r²SCAN gives HfMo2Si2Zr (Cm) an average Mo-site bond length (15 nearest neighbors) of 3.044 angstrom.